Calculated properties

[HSE06] magnesium monoxide, iron hopping between interstitial positions, path: the lowest for long-range travel, charge 0 (remark: a rival form or path lies close; the supercell may bias an open shell's anisotropy; not checked against measurements): lowest principal value of the migration dipole tensor, P_saddle − ⟨P_ground⟩ with the ground state averaged over its orientations (positive when it dilates the lattice) = -6.1 eV, intermediate principal value of the saddle-point elastic dipole tensor relative to the orientation-averaged ground state (positive = expansive) = -1.4 eV, ΔP_max, largest principal elastic dipole of the transition state after subtracting the orientation-averaged ground-state dipole (positive for dilatation of the crystal) = 4.1 eV
[HSE06] bixbyite scandium sesquioxide, indium hopping between interstitial positions, path: the lowest for long-range travel, charge +3 (remark: a rival form or path lies close; not checked against measurements): lowest principal value of the migration dipole tensor, P_saddle − ⟨P_ground⟩ with the ground state averaged over its orientations (positive when it dilates the lattice) = 5.9 eV, intermediate principal value of the saddle-point elastic dipole tensor relative to the orientation-averaged ground state (positive = expansive) = 8.3 eV, ΔP_max, largest principal elastic dipole of the transition state after subtracting the orientation-averaged ground-state dipole (positive for dilatation of the crystal) = 11.7 eV